Q: What does DFT-r2SCAN give for orthorhombic Y2AgAl3 (Fmmm, no. 69)?
A: The interband ε2 (3 eV) is 13 and the interband ε2 (5 eV) is 7.2.

Q: What does DFT-r2SCAN give for orthorhombic PdCuAuIn (Pmmm, no. 47)?
A: The volume is 16.0 Å³/atom.

Task: estimate the DFT-r2SCAN result for monoclinic Ta5Mo (C2/m, no. 12).
Answer: states at the Fermi level 1.05 per eV per atom

Q: What does DFT-r2SCAN give for Y4Rh12Si (Im-3m)?
A: The elastic constant (C11) is 242 GPa, the elastic constant (C12) is 145 GPa and the elastic constant (C44) is 65.1 GPa.

Q: What does DFT-r2SCAN give for NdGdS3 (Cmcm)?
A: The effective density of valence states at 300 K is 9.8e+18 per cm³, the distance to the next valence band of its spin is 0.31 eV and the distance to the valence top of the other spin is 0.21 eV.

Q: What does r2SCAN+rVV10 give for C14H11NO2 (P-1)?
A: The nearest neighbours (H–N) is 1.05 Å, the nearest neighbours (C–H) is 1.08 Å, the nearest neighbours (C–O) is 1.25 Å, the nearest neighbours (C–N) is 1.35 Å and the nearest neighbours (C–C) is 1.37 Å.

Task: estimate the r2SCAN+rVV10 result for rhombohedral CsBS2 (R-3c, no. 167).
Answer: field gradient Vzz (Cs) 1.59 ×10²¹ V/m², field gradient's asymmetry (Cs) 0.80, quadrupole coupling size (Cs) 0.132 MHz, highest NQR line (Cs) 0.026 MHz, field gradient Vzz (B) 2.35 ×10²¹ V/m² and field gradient's asymmetry (B) 0.39

Q: What does DFT-r2SCAN give for cubic CaTiF6 (calcium hexafluorotitanate) (Fm-3m, no. 225)?
A: The mean Bader charge (Ca) is 1.73 e, the mean Bader charge (Ti) is 2.58 e and the mean Bader charge (F) is -0.72 e.

Task: estimate the DFT-r2SCAN result for monoclinic Ca4PtCu (C2/c, no. 15).
Answer: permittivity at 633 nm (ε1) -10 and permittivity at 633 nm (ε2) 8.0

Q: What does r2SCAN+rVV10 give for hexagonal YbIF (P-62m, no. 189)?
A: The electrons per atom (filled shells, Yb 5d) is 0.9, the band centre from the valence band top (filled shells, Yb 5d) is -5.73 eV, the electrons per atom (filled shells, Yb 4f) is 13.9, the band centre from the valence band top (filled shells, Yb 4f) is -0.16 eV, the electrons per atom (filled shells, I 5p) is 5.2 and the band centre from the valence band top (filled shells, I 5p) is -4.81 eV.

Q: What does DFT-r2SCAN give for orthorhombic Tb4GaSbS9 (Aea2, no. 41)?
A: The electrons per atom (filled shells, Sb 5p) is 2.4, the electrons per atom (filled shells, S 3p) is 4.7 and the band centre from the valence band top (filled shells, S 3p) is -2.01 eV.

Task: estimate the DFT-r2SCAN result for tetragonal Ni6InBi (P4/mmm, no. 123).
Answer: resistivity times mean free path along worst axis 28.0 ×10⁻¹⁶ Ω m² and spin polarisation of current 7 %

Q: What does DFT-r2SCAN give for Au2ZnIn2 (Pmmn)?
A: The electrons per atom (filled shells, In 5p) is 2.3 and the band centre from the Fermi level (filled shells, In 5p) is -3.71 eV.

Task: estimate the DFT-r2SCAN result for tetragonal Y2Pt3Al4Ge (P-4m2, no. 115).
Answer: wavelength (dip in reflectance) 740 nm and reflectance (dip in reflectance) 58 %

Task: estimate the DFT-r2SCAN result for monoclinic Mn2Pt4Zn3 (C2/m, no. 12).
Answer: states at the Fermi level per eV per atom of its element (Mn 3d) 0.22, states at the Fermi level per eV per atom of its element (Pt 5d) 0.18 and states at the Fermi level per eV per atom of its element (Zn 3d) 0.009

Task: estimate the DFT-r2SCAN result for hexagonal La3Co (P63/mcm, no. 193).
Answer: field gradient Vzz (La) 3.90 ×10²¹ V/m², field gradient's asymmetry (La) 0.42, quadrupole coupling size (La) 19.4 MHz, highest NQR line (La) 4.09 MHz, field gradient Vzz (Co) -0.43 ×10²¹ V/m² and field gradient's asymmetry (Co) 0.48

Q: What does r2SCAN+rVV10 give for K4CePr3S8 (R-3m)?
A: The distance to the next valence band of its spin is 1.94 eV and the distance to the valence top of the other spin is 1.92 eV.

Task: estimate the DFT-r2SCAN result for orthorhombic NbCuZnIn (Pmmm, no. 47).
Answer: unscreened plasma energy of free electrons 4.18 eV, least unscreened plasma energy over polarisations 3.96 eV, lowest plasmon 14.14 eV, sunlight absorbed by an opaque piece 52 %, daylight through a 10 nm film 32 % and width of hyperbolic range 0.00 eV

Q: What does r2SCAN+rVV10 give for monoclinic Rb3PuBr7 (Cm, no. 8)?
A: The hole mass (along [101]) is 7.0 m_e.

Task: estimate the DFT-r2SCAN result for cubic GaRh2Se4 (Fd-3m, no. 227).
Answer: elastic constant (C11) 103 GPa, elastic constant (C12) 66.8 GPa and elastic constant (C44) 35.6 GPa

Task: estimate the DFT-r2SCAN result for tetragonal Sc2NiAgC (P4/mmm, no. 123).
Answer: shear modulus 63.7 GPa, Young's modulus 164 GPa, Poisson ratio 0.28, density 5.77 g/cm³, hydrostatic bulk modulus 125 GPa and universal anisotropy index 0.59

Q: What does DFT-r2SCAN give for MgRh2In (P4/mmm)?
A: The electrons per atom (filled shells, Rh 4d) is 8.6, the band centre from the Fermi level (filled shells, Rh 4d) is -1.97 eV, the electrons per atom (filled shells, In 5s) is 1.1, the band centre from the Fermi level (filled shells, In 5s) is -6.40 eV, the electrons per atom (filled shells, In 5p) is 2.3 and the band centre from the Fermi level (filled shells, In 5p) is -3.36 eV.

Task: estimate the r2SCAN+U result for triclinic V2Si4O11 (P-1, no. 2).
Answer: elastic constant (C11) 231 GPa, elastic constant (C12) 39.1 GPa, elastic constant (C13) 58.9 GPa, elastic constant (C22) 149 GPa, elastic constant (C23) 46.2 GPa and elastic constant (C33) 223 GPa

Task: estimate the DFT-r2SCAN result for orthorhombic SrAg4Si2 (Cmmm, no. 65).
Answer: width of hyperbolic range 0.00 eV and mean interband ε2 from 800 to 2500 nm 18

Task: estimate the DFT-r2SCAN result for tetragonal YCo2GeSi (I4mm, no. 107).
Answer: unscreened plasma energy of free electrons 3.98 eV, least unscreened plasma energy over polarisations 3.31 eV, lowest plasmon 17.14 eV, plasmonic quality −ε1/ε2 at 633 nm 0.21, sunlight absorbed by an opaque piece 46 % and daylight through a 10 nm film 42 %

Task: estimate the r2SCAN+rVV10 result for CrGeOS (Imm2).
Answer: nearest neighbours (Cr–O) 1.95 Å, nearest neighbours (Ge–O) 1.95 Å and nearest neighbours (Cr–S) 2.34 Å

Task: estimate the r2SCAN+rVV10 result for rhombohedral Y8Ge3CTe4 (R-3m, no. 166).
Answer: nearest neighbours (Y–C) 2.66 Å, nearest neighbours (Y–Ge) 2.85 Å and nearest neighbours (Y–Te) 3.09 Å

Task: estimate the DFT-r2SCAN result for orthorhombic YMn2AlC (Cmcm, no. 63).
Answer: electrons per atom (filled shells, Y 4d) 2.1, electrons per atom (filled shells, Mn 3d) 5.7, band centre from the Fermi level (filled shells, Mn 3d) -2.73 eV, electrons per atom (filled shells, Al 3p) 2.5, band centre from the Fermi level (filled shells, Al 3p) -2.58 eV and electrons per atom (filled shells, C 2p) 3.3

Task: estimate the DFT-r2SCAN result for orthorhombic Ca4Pd5As5 (Cmcm, no. 63).
Answer: states at the Fermi level 0.36 per eV per atom

Task: estimate the DFT-r2SCAN result for tetragonal BaZrO3 (barium zirconate) (I4/mcm, no. 140).
Answer: hydrostatic bulk modulus 160 GPa

Q: What does DFT-r2SCAN give for Ta3Cr8Ga (P3m1)?
A: The interband ε2 (0.5 eV) is 85, the interband ε2 (0.75 eV) is 58, the interband ε2 (1 eV) is 55, the interband ε2 (1.25 eV) is 43, the interband ε2 (1.5 eV) is 36 and the interband ε2 (2 eV) is 34.

Task: estimate the DFT-r2SCAN result for cubic MgRhIrGe (F-43m, no. 216).
Answer: interband ε2 (0.5 eV) 20, interband ε2 (0.75 eV) 32, interband ε2 (1 eV) 32, interband ε2 (1.25 eV) 25, interband ε2 (1.5 eV) 20 and interband ε2 (2 eV) 19